DFT results

Q: What does WC give for Y3Sb2Te (No. 164)?
A: The D(E) averaged from about 0.2 eV below to about 0.2 eV above EF is 0.311 states/eV per atom.

Q: What does r2SCAN+SOC give for CaGa6 (No. 123)?
A: The D(E) averaged from about 0.2 eV below to about 0.2 eV above EF is 0.285 states/eV per atom.

Task: estimate the r²SCAN result for ZrTiRh (No. 129).
Answer: D(E) averaged from about 0.2 eV below to about 0.2 eV above EF 0.641 states/eV per atom

Task: estimate the r²SCAN result for BaCd2AuZn (I4mm).
Answer: D(E) averaged from about 0.2 eV below to about 0.2 eV above EF 0.599 states/eV per atom, direction-averaged Drude plasma frequency 5.108 eV, ħω_p,ab 5.219 eV, Drude plasma energy ħω_p along the c axis 4.877 eV, mean ρ0 × λ over crystal directions 12.98 10⁻¹⁶ Ω m² and ρ0λ within the basal plane 11.81 10⁻¹⁶ Ω m²

Q: What does r2SCAN+SOC give for MgZr3Au2NiAl2 (No. 38)?
A: The D(E) averaged from about 0.2 eV below to about 0.2 eV above EF is 0.566 states/eV per atom.

Task: estimate the PBEsol result for Au3AsTe4 (No. 121) (constrained to the Cu3AsTe4 lattice).
Answer: D(E) averaged from about 0.2 eV below to about 0.2 eV above EF 0.287 states/eV per atom

Task: estimate the OFR2 result for A15 Nb3Au (ε_biax = -1.5% in the (111) plane).
Answer: D(E) averaged from about 0.2 eV below to about 0.2 eV above EF 1.366 states/eV per atom, strain energy 4.813 meV atom⁻¹ and avg. in-plane stress (+ = tension) -3.222 GPa

Task: estimate the PBEsol result for SrPdP (I41md).
Answer: D(E) averaged from about 0.2 eV below to about 0.2 eV above EF 0.430 states/eV per atom, polycrystalline shear modulus in the Voigt-Reuss-Hill approximation 37.47 GPa, VRH Young's modulus 98.12 GPa, elastic stiffness c11 119.8 GPa, elastic stiffness c12 55.45 GPa and elastic stiffness c13 67.61 GPa

Q: What does optB88-vdW give for VAu4 (No. 139) (ε_biax = +1.5% in the (001) plane)?
A: The D(E) averaged from about 0.2 eV below to about 0.2 eV above EF is 0.669 states/eV per atom.

Q: What does PBEsol give for Fe7Al2 (No. 164)?
A: The D(E) averaged from about 0.2 eV below to about 0.2 eV above EF is 0.886 states/eV per atom, the spin polarization near the Fermi level is -16.94 %, the polycrystalline shear modulus in the Voigt-Reuss-Hill approximation is 78.62 GPa, the VRH Young's modulus is 204.2 GPa, the elastic stiffness c11 is 327.7 GPa and the elastic stiffness c12 is 102.8 GPa.

Task: estimate the HSE06 result for ScSnTe (No. 129) (external pressure of 1 GPa).
Answer: D(E) averaged from about 0.2 eV below to about 0.2 eV above EF 0.351 states/eV per atom

Q: What does r2SCAN+rVV10+SOC give for CrB-type ScSi (No. 63)?
A: The D(E) averaged from about 0.2 eV below to about 0.2 eV above EF is 0.478 states/eV per atom and the mean Fermi speed is 4.564 10⁵ m/s.

Q: What does AM05 give for ordered MoSb0.5P0.5 (No. 31)?
A: The D(E) averaged from about 0.2 eV below to about 0.2 eV above EF is 0.566 states/eV per atom.

Task: estimate the HSE06 result for AuB3 (No. 187) (constrained to the IrB3 lattice).
Answer: D(E) averaged from about 0.2 eV below to about 0.2 eV above EF 0.052 states/eV per atom

Task: estimate the HISS result for YZnGa2Al4 (No. 123).
Answer: D(E) averaged from about 0.2 eV below to about 0.2 eV above EF 0.370 states/eV per atom

Q: What does HSE06 give for PtNiGeSi (No. 25)?
A: The D(E) averaged from about 0.2 eV below to about 0.2 eV above EF is 0.166 states/eV per atom, the mean Fermi speed is 8.178 10⁵ m/s, the polycrystalline shear modulus in the Voigt-Reuss-Hill approximation is 65.85 GPa, the VRH Young's modulus is 175.0 GPa, the Poisson's ratio from the Hill-averaged bulk and shear moduli is 0.329 and the longitudinal wave velocity of the polycrystalline aggregate is 4.912 km s⁻¹.

Task: estimate the HISS+SOC result for La2AuSb (No. 123).
Answer: D(E) averaged from about 0.2 eV below to about 0.2 eV above EF 0.649 states/eV per atom and mean Fermi speed 3.802 10⁵ m/s

Q: What does optB88-vdW give for ordered YIn1.5Al1.5 (No. 47)?
A: The D(E) averaged from about 0.2 eV below to about 0.2 eV above EF is 0.454 states/eV per atom.

Task: estimate the LDA result for BaGa6 (P4/mmm).
Answer: D(E) averaged from about 0.2 eV below to about 0.2 eV above EF 0.420 states/eV per atom

Q: What does optPBE-vdW give for InGaAsSb (No. 99) (ε_biax = +0.75% in the (001) plane)?
A: The D(E) averaged from about 0.2 eV below to about 0.2 eV above EF is 0.390 states/eV per atom, the mean Fermi speed is 7.504 10⁵ m/s, the strain energy is 0.636 meV atom⁻¹ and the avg. in-plane stress (+ = tension) is 0.507 GPa.

Q: What does HSE06 give for NiCuAl (Cmcm) (+2.4% biaxial strain in the (010) plane, other dimensions held)?
A: The D(E) averaged from about 0.2 eV below to about 0.2 eV above EF is 0.221 states/eV per atom, the strain energy is 14.55 meV atom⁻¹ and the avg. in-plane stress (+ = tension) is 7.754 GPa.

Task: estimate the PBEsol result for VReP2 (No. 164).
Answer: D(E) averaged from about 0.2 eV below to about 0.2 eV above EF 0.519 states/eV per atom, mean Fermi speed 4.289 10⁵ m/s, polycrystalline shear modulus in the Voigt-Reuss-Hill approximation 144.7 GPa, VRH Young's modulus 358.8 GPa, elastic stiffness c11 333.2 GPa and elastic stiffness c12 133.8 GPa

Task: estimate the PBEsol result for BaPdAs (P-6m2).
Answer: D(E) averaged from about 0.2 eV below to about 0.2 eV above EF 0.660 states/eV per atom and mean Fermi speed 4.278 10⁵ m/s

Task: estimate the WC result for YHf2N3 (P-3m1) (-1% uniaxial strain along [0001]).
Answer: D(E) averaged from about 0.2 eV below to about 0.2 eV above EF 0.251 states/eV per atom

Q: What does r2SCAN+SOC give for Nb5Mo (No. 65) (-3.6% [010] uniaxial strain, lateral dimensions fixed)?
A: The D(E) averaged from about 0.2 eV below to about 0.2 eV above EF is 1.139 states/eV per atom.

Q: What does HSE06 give for InBiO2 (No. 194) (ε_biax = -1.2% in the (11-20) plane)?
A: The D(E) averaged from about 0.2 eV below to about 0.2 eV above EF is 0.129 states/eV per atom, the strain energy is 3.755 meV atom⁻¹ and the avg. in-plane stress (+ = tension) is -3.034 GPa.

Q: What does HISS give for HgNi (No. 221)?
A: The D(E) averaged from about 0.2 eV below to about 0.2 eV above EF is 0.344 states/eV per atom and the mean Fermi speed is 10.09 10⁵ m/s.

Task: estimate the r²SCAN result for Y2ScNiCu2Al3 (No. 38).
Answer: D(E) averaged from about 0.2 eV below to about 0.2 eV above EF 0.721 states/eV per atom

Q: What does PBEsol give for Lu3TeS2 (No. 164) (constrained to the La3TeS2 lattice)?
A: The D(E) averaged from about 0.2 eV below to about 0.2 eV above EF is 0.637 states/eV per atom, the direction-averaged Drude plasma frequency is 3.139 eV, the ħω_p,ab is 3.276 eV, the Drude plasma energy ħω_p along the c axis is 2.848 eV, the mean ρ0 × λ over crystal directions is 22.04 10⁻¹⁶ Ω m² and the ρ0λ within the basal plane is 22.27 10⁻¹⁶ Ω m².

Task: estimate the HSE06 result for MnPtNi4 (Cmmm) (+1.5% uniaxial strain along [100]).
Answer: D(E) averaged from about 0.2 eV below to about 0.2 eV above EF 0.293 states/eV per atom, spin polarization near the Fermi level -27.89 %, highest spin magnetic moment among all atomic sites 4.177 μB, strain energy 1.177 meV atom⁻¹ and uniaxial tensile stress (negative in compression) 1.892 GPa

Q: What does PBEsol give for TaNb3AsBi3 (No. 25)?
A: The D(E) averaged from about 0.2 eV below to about 0.2 eV above EF is 0.279 states/eV per atom.

Task: estimate the PBEsol result for YTiP2 (No. 166).
Answer: D(E) averaged from about 0.2 eV below to about 0.2 eV above EF 0.524 states/eV per atom, mean Fermi speed 4.297 10⁵ m/s, polycrystalline shear modulus in the Voigt-Reuss-Hill approximation 71.68 GPa, VRH Young's modulus 178.5 GPa, elastic stiffness c11 206.0 GPa and elastic stiffness c12 57.99 GPa